Computed values

| Formula | Space group | Case | Theory | Result |
|---|---|---|---|---|
| AgAl3CuLa | #187 | in the unit cell of LaAgCuZn3 | r2SCAN | average nearest-neighbor distance 2.723 Å; avg. NN distance at the Al site (8 neighbors) 2.676 Å |
| 2H-MoTe2 | #194 | +1% uniaxial deformation along [11-20], cell otherwise fixed | r2SCAN+rVV10 | average nearest-neighbor distance 2.723 Å; shortest center-to-vertex distance in the Mo coordination polyhedron 2.723 Å; distance from molybdenum to the furthest atom in its first coordination sphere 2.730 Å |